(121) YCrO3 surface (Pnma)
functional: r²SCAN
remark: on (121), C next to Cr, H to Cr and O
energy barrier for dissociative chemisorption of CH4(g) with the chosen functional: 0.54 eV
dissociation barrier of adsorbed CH4 with the functional used in this calculation: 0.74 eV
transition state energy ETS of CH4 cleavage (this trial's XC functional): 0.54 eV